r2SCAN+U and HSE06 gives Fe2Cs3F9 [P63/mmc] a centre of the most intense infrared absorption band of 527 cm^-1, an intensity of the strongest IR band of 1327 km/mol, a sum of infrared (IR) band intensities of 2966 km/mol and a wavenumber of the highest-lying longitudinal polar phonon of 583 cm^-1.
DFT (r2SCAN) gives Sm2Zn(SO4)2(TeO3)2 [P-1] (remark: without LO-TO splitting) a highest-frequency Γ mode without LO–TO splitting of 1168 cm^-1.
DFT (r2SCAN) gives CoGe2 (cobalt digermanide) [I4/mcm] a pressure coefficient dω/dp of the highest optical phonon of 4.7 cm-1/GPa, a −d ln ω_max/d ln V of 2.06, a γ_min for phonon modes with ω ≥ 50 cm-1 of 1.0 and a K0 of 141 GPa.
DFT (r2SCAN) predicts that SmKP4O12 [C2/c] (at 300 K) has a 50% quantile of the κL-weighted phonon frequency distribution of 59 cm^-1 and a 90% quantile of the κL-weighted phonon frequency distribution of 463 cm^-1.
r2SCAN+rVV10 predicts that AgGaTe2 (silver gallium telluride) [P21/c] (remark: without LO-TO splitting) has a highest-frequency Γ mode without LO–TO splitting of 228 cm^-1.
DFT (r2SCAN) predicts that NbAlSrO5 [C2/c] has a hole Fröhlich coupling constant of 5.67 and a mean polar LO phonon energy of 66 meV.
DFT (r2SCAN) predicts that ZrMgTeO6 [P-31c] (remark: without LO-TO splitting) has a highest-frequency Γ mode without LO–TO splitting of 695 cm^-1.
DFT (r2SCAN) gives Gd3SbO3 [C2/m] an averaged Gd self-IFC of 173 N/m, an averaged Sb self-IFC of 89 N/m and an averaged O self-IFC of 137 N/m.
r2SCAN + SOC gives hole carriers in Sr(N3)2 (strontium azide) [Fddd] (remark: The holes are so heavy that they may hop rather than move in bands, which the calculation assumes) a maximum power factor divided by relaxation time at 300 K of 18 ×10¹⁰ W/(m K² s), a maximum power factor divided by relaxation time at 600 K of 24 ×10¹⁰ W/(m K² s) and a maximum power factor divided by relaxation time at 900 K of 28 ×10¹⁰ W/(m K² s).
DFT (r2SCAN) gives Mg2VSbO6 [R3] a vibrational free energy F_vib at T = 50 K of 73 meV per atom, a vibrational free energy F_vib at T = 100 K of 72 meV per atom, a vibrational free energy F_vib at T = 200 K of 67 meV per atom, a vibrational free energy F_vib at T = 298 K of 54 meV per atom, a vibrational free energy F_vib at T = 600 K of -18 meV per atom and a vibrational free energy F_vib at T = 1000 K of -169 meV per atom.
HSE06 + SOC predicts that electron transport in defect chalcopyrite cadmium gallium telluride has a S (600 K, doping 1e+18 cm⁻³) of -565 uV/K, a S (600 K, doping 1e+19 cm⁻³) of -370 uV/K, a S (600 K, doping 1e+20 cm⁻³) of -194 uV/K and a S (600 K, doping 1e+21 cm⁻³) of -84 uV/K.
DFT (r2SCAN) predicts that Sn6SiO8 [P63mc] has a refractive index for light polarized perpendicular to the c axis of 2.276 and a nc of 2.243.
HSE06 + SOC predicts that electron transport in Ge4Se3S [Pmn21] has a maximum power factor divided by relaxation time at 300 K of 15 ×10¹⁰ W/(m K² s), a maximum power factor divided by relaxation time at 600 K of 49 ×10¹⁰ W/(m K² s) and a maximum power factor divided by relaxation time at 900 K of 92 ×10¹⁰ W/(m K² s).
HSE06 + SOC predicts that electron transport in LaAlO3 (lanthanum aluminate) [I4/mcm] has a S (900 K, doping 1e+18 cm⁻³) of -543 uV/K, a S (900 K, doping 1e+19 cm⁻³) of -346 uV/K and a S (900 K, doping 1e+20 cm⁻³) of -163 uV/K.
DFT (r2SCAN) gives wurtzite ZnO [P63mc] an effective e33 along the optimum direction of 1.29 C m⁻², an effective d33 along the optimum direction of 12.0 pC/N, a maximum shear piezoelectric charge constant of 16.7 pC/N, an absolute hydrostatic piezoelectric constant dh of 0.1 pC/N, a maximum g33 over all directions of 110 mV m/N and a square of the maximum thickness-mode electromechanical coupling factor of 8.1 %.
DFT (r2SCAN) gives Sr-åkermanite (Sr2MgSi2O7) [P-421m] a Sr-projected ⟨ωph⟩ of 133 cm^-1, a Mg-projected ⟨ωph⟩ of 369 cm^-1, a Si-projected ⟨ωph⟩ of 592 cm^-1 and an O-projected ⟨ωph⟩ of 479 cm^-1.